HSE06 on r2SCAN geometries gives an O vacancy with one H 3.3 Å away (charge 0; as H on metal; the missing O was bonded to 3 Ga; the metals nearest to the vacant site are Ga at 1.4 Å, Ga at 1.8 Å, Ga at 2.2 Å, Ga at 3.2 Å and Ga at 3.6 Å) in amorphous ternary oxide containing indium and gallium in a mole ratio of 1 to 5 (remark: not checked against measurements; a learned potential made the glass; this form is never the stable one in HSE06) a standard deviation of the full EPR spectrum due to In, Ga and H hyperfine splittings of 74.5 mT, a standard deviation of the full EPR spectrum due to In, Ga and H hyperfine splittings excluding the largest-contributing nucleus of 19.1 mT and a spin PR (fraction of the ~180-atom supercell) of 0.039.
LAK on r2SCAN geometries gives an O vacancy holding one H (charge 0; as H on metal; the missing O was bonded to 2 Ga and 1 Zn; nearest metals Ga at 1.9 Å, Ga at 2.0 Å, Zn at 3.4 Å, Ga at 3.7 Å and Ga at 3.7 Å) in amorphous ternary oxide containing gallium and zinc in a mole ratio of 1 to 1 (remark: not checked against measurements; a learned potential made the glass; this form is never the stable one in HSE06) a standard deviation of the full EPR spectrum due to In, Ga and H hyperfine splittings of 1.8 mT, a standard deviation of the full EPR spectrum due to In, Ga and H hyperfine splittings excluding the largest-contributing nucleus of 1.4 mT and a spin PR (fraction of the ~160-atom supercell) of 0.036.